SrMg₂AuGa (I4mm, #107)
functional: HSE06
N(E) within ~0.4 eV of E_F: 0.510 states/eV per atom

Zr₂CoNiSb₂ (Fdd2, #43), Pt substitutional on Co, 1 in 4
functional: AM05
N(E) within ~0.4 eV of E_F: 0.546 states/eV per atom

PdAuSb₄ (P4/mmm, #123)
functional: rMS-RPBEl
N(E) within ~0.4 eV of E_F: 0.375 states/eV per atom

Hf2NbC3 (P-3m1), neutral Nb-on-Hf antisite, 24-atom cell
functional: TASK
N(E) within ~0.4 eV of E_F: 0.226 states/eV per atom